Task: estimate the DFT-PBE result for Hf4ZrC2N3(010) (space group Imm2) (9.2 Å thin film).
Answer: average nearest-neighbour interatomic distance 2.205 Å, geometric slab thickness excluding atomic radii 6.988 Å and minimum interatomic distance 2.108 Å

Q: What does DFT-PBE give for ThCr2Si2-type LaPd2As2(100) (6.5 Å thin film)?
A: The average nearest-neighbour interatomic distance is 2.650 Å, the geometric slab thickness excluding atomic radii is 4.680 Å and the minimum interatomic distance is 2.487 Å.

Q: What does DFT-PBE give for PbSiGe2(11-20) (space group P3m1) (10.6 Å thin film)?
A: The average nearest-neighbour interatomic distance is 2.513 Å, the geometric slab thickness excluding atomic radii is 9.683 Å and the minimum interatomic distance is 2.335 Å.

Q: What does DFT-PBEsol give for a sheet of Ge8S2Te5Se?
A: The average nearest-neighbour interatomic distance is 2.564 Å, the vertical distance between the top and bottom atoms is 3.103 Å, the length of lattice vector a is 8.091 Å, the b-axis lattice constant is 8.357 Å, the mean separation ⟨d⟩ between selenium and its 3 closest neighbors is 2.591 Å and the mean separation ⟨d⟩ between tellurium and its 3 closest neighbors is 2.795 Å.

Task: estimate the DFT (r2SCAN) result for the (11-20) surface of MgCdS2 (space group R3m) (4.1 Å film).
Answer: average nearest-neighbour interatomic distance 2.389 Å, geometric slab thickness excluding atomic radii 2.472 Å and minimum interatomic distance 2.360 Å

Q: What does DFT (LDA) give for the (110) surface of MoSi2-type Au2Al (space group I4/mmm) (7.0 Å film)?
A: The average nearest-neighbour interatomic distance is 2.709 Å, the geometric slab thickness excluding atomic radii is 4.712 Å and the minimum interatomic distance is 2.706 Å.

Q: What does DFT (LDA) give for a (001) film of W2Re (about 13 Å thick ({110} on the underlying cubic axes), with Mo for the outermost W)?
A: The average nearest-neighbour interatomic distance is 2.627 Å, the vertical distance between the top and bottom atoms is 10.77 Å and the distance from a substituted site to the nearest host atom in the film is 2.597 Å.

Task: estimate the DFT-PBE result for B2 ScAg(110) (space group Pm-3m) (12.2 Å thin film).
Answer: average nearest-neighbour interatomic distance 2.909 Å, geometric slab thickness excluding atomic radii 9.659 Å and minimum interatomic distance 2.859 Å

Q: What does DFT-PBE give for CsCl-type cesium iodide(110) (16.5 Å thin film)?
A: The average nearest-neighbour interatomic distance is 3.999 Å, the geometric slab thickness excluding atomic radii is 13.18 Å and the minimum interatomic distance is 3.964 Å.

Q: What does DFT-PBE give for hcp nickel(10-10) (space group P63/mmc) (4.3 Å thin film)?
A: The average nearest-neighbour interatomic distance is 2.423 Å, the geometric slab thickness excluding atomic radii is 2.500 Å and the minimum interatomic distance is 2.423 Å.

Task: estimate the DFT-PBEsol result for Ga2Al2GeO8(001) (space group C2/m) (15.2 Å thin film).
Answer: average nearest-neighbour interatomic distance 1.827 Å, geometric slab thickness excluding atomic radii 14.62 Å and minimum interatomic distance 1.743 Å

Task: estimate the DFT-PBEsol result for rhombohedral nickel subsulphide(0001) (7.0 Å thin film).
Answer: average nearest-neighbour interatomic distance 2.187 Å, geometric slab thickness excluding atomic radii 5.940 Å and minimum interatomic distance 2.151 Å

Task: estimate the DFT (r2SCAN) result for wurtzite aluminium phosphide(10-10) (10.0 Å thin film).
Answer: average nearest-neighbour interatomic distance 2.318 Å, geometric slab thickness excluding atomic radii 8.177 Å and minimum interatomic distance 2.245 Å

Q: What does DFT-PBE give for the (001) surface of alabandite (manganese monosulfide) (15.3 Å thin film) (remark: not the ground state)?
A: The average nearest-neighbour interatomic distance is 2.525 Å, the geometric slab thickness excluding atomic radii is 12.95 Å and the minimum interatomic distance is 2.491 Å.

Task: estimate the DFT-PBE result for the (10-10) surface of PdNi2 (space group P-3m1) (9.1 Å film).
Answer: average nearest-neighbour interatomic distance 2.458 Å, geometric slab thickness excluding atomic radii 7.610 Å and minimum interatomic distance 2.385 Å

Task: estimate the DFT-PBEsol result for the (010) surface of AlCu (space group P21/m) (4.1 Å film).
Answer: average nearest-neighbour interatomic distance 2.433 Å, geometric slab thickness excluding atomic radii 2.858 Å and minimum interatomic distance 2.379 Å

Task: estimate the DFT-PBEsol result for a (110) slab of W (tungsten) (ca. 9 Å thick, outermost tungsten exchanged for indium).
Answer: average nearest-neighbour interatomic distance 2.708 Å, vertical distance between the top and bottom atoms 7.322 Å and distance from a substituted site to the nearest host atom in the film 3.018 Å

Task: estimate the DFT-PBEsol result for NaSbTe2(11-20) (space group P3m1) (13.0 Å thin film) (remark: doubtful: the cells may differ in a second way, such as a distortion that only some of them made, so their differences needn't come from the stated change).
Answer: average nearest-neighbour interatomic distance 2.846 Å and minimum interatomic distance 2.721 Å

Q: What does DFT-PBEsol give for Ta2NbWMo2(010) (space group Cmm2) (4.6 Å thin film)?
A: The average nearest-neighbour interatomic distance is 2.643 Å, the geometric slab thickness excluding atomic radii is 2.295 Å and the minimum interatomic distance is 2.517 Å.

Task: estimate the DFT-PBE result for the (100) surface of InAg3 (space group I4/mmm) (6.3 Å film).
Answer: average nearest-neighbour interatomic distance 2.937 Å, geometric slab thickness excluding atomic radii 4.586 Å and minimum interatomic distance 2.909 Å

Q: What does DFT-PBEsol give for Ti2N2O(110) (space group Cmc21) (10.3 Å thin film)?
A: The average nearest-neighbour interatomic distance is 1.822 Å, the geometric slab thickness excluding atomic radii is 8.382 Å and the minimum interatomic distance is 1.758 Å.

Q: What does DFT-PBEsol give for a (311) film of Al (about 11 Å thick, with Ag for the outermost Al)?
A: The average nearest-neighbour interatomic distance is 2.712 Å, the vertical distance between the top and bottom atoms is 9.169 Å and the distance from a substituted site to the nearest host atom in the film is 2.680 Å.

Task: estimate the DFT-PBEsol result for the (110) surface of CdO (cadmium(II) oxide) (space group Fm-3m) (6.7 Å thin film).
Answer: average nearest-neighbour interatomic distance 2.251 Å, geometric slab thickness excluding atomic radii 4.833 Å and minimum interatomic distance 2.242 Å

Q: What does DFT-PBEsol give for the (100) surface of Zn2SeTe (space group Pmn21) (4.1 Å film)?
A: The average nearest-neighbour interatomic distance is 2.419 Å, the geometric slab thickness excluding atomic radii is 2.727 Å and the minimum interatomic distance is 2.368 Å.

Q: What does DFT-PBE give for MnZn(110) (space group Pm-3m) (12.7 Å thin film) (remark: not the ground state)?
A: The average nearest-neighbour interatomic distance is 2.588 Å, the geometric slab thickness excluding atomic radii is 10.93 Å and the minimum interatomic distance is 2.579 Å.

Q: What does DFT-PBEsol give for the (001) surface of TiAl (titanium aluminide) (space group C2/m) (13.0 Å thin film)?
A: The average nearest-neighbour interatomic distance is 2.722 Å, the geometric slab thickness excluding atomic radii is 10.85 Å and the minimum interatomic distance is 2.704 Å.

Task: estimate the DFT-PBEsol result for BaSrNF(11-20) (space group R3m) (3.8 Å thin film).
Answer: average nearest-neighbour interatomic distance 2.385 Å, geometric slab thickness excluding atomic radii 2.237 Å and minimum interatomic distance 2.354 Å

Q: What does DFT-PBEsol give for the (11-20) surface of ZrTaC2 (space group R-3m) (8.0 Å film)?
A: The average nearest-neighbour interatomic distance is 2.165 Å, the geometric slab thickness excluding atomic radii is 6.338 Å and the minimum interatomic distance is 2.063 Å.

Task: estimate the PBE+D3(BJ) result for a sheet of 3R-WS2 (space group R3m) (5 layers).
Answer: average nearest-neighbour interatomic distance 2.408 Å, vertical distance between the top and bottom atoms 27.36 Å and mean spacing of neighbouring layers 6.051 Å

Task: estimate the DFT-PBEsol result for ZrTi4N5(001) (space group Immm) (22.7 Å thin film).
Answer: average nearest-neighbour interatomic distance 2.080 Å, geometric slab thickness excluding atomic radii 21.17 Å and minimum interatomic distance 1.969 Å

Q: What does DFT-PBE give for M-yttrium tantalate(010) (space group C2/c) (11.1 Å thin film)?
A: The average nearest-neighbour interatomic distance is 1.947 Å, the geometric slab thickness excluding atomic radii is 10.28 Å and the minimum interatomic distance is 1.861 Å.

Task: estimate the PBE+D3(BJ) result for a nanosheet of In2TeSe (space group R3m) (1L).
Answer: average nearest-neighbour interatomic distance 2.755 Å, vertical distance between the top and bottom atoms 5.491 Å and length of lattice vector a 4.173 Å